Calculated properties

According to SevenNet-0 (machine-learned potential), the magnesium cadmium mercury sulfide MgCd4HgS6 (space group Cm) has a ΔE_f of -0.68 eV atom⁻¹. At the r2SCAN meta-GGA level, the Ta(Zr) defect in D023 zirconium trialuminide (12.5% Ta doping) shows a N(E) within ~0.4 eV of E_F of 0.259 states/eV per atom. According to r2SCAN meta-GGA, the neutral P(As) defect in TaAsP (space group C2/m) (36-atom simulation cell) has a max. displacement of host atoms of 0.048 Å. At the r2SCAN meta-GGA level, ordered Si0.5Ge0.5 (space group P-6m2) shows a unit cell dimension a of 3.907 Å, a unit-cell parameter c of 6.455 Å, a theoretical density of 3.920 g/cm³, a mean nearest-neighbour distance of 2.382 Å and a smallest separation between two non-hydrogen atoms of 2.367 Å.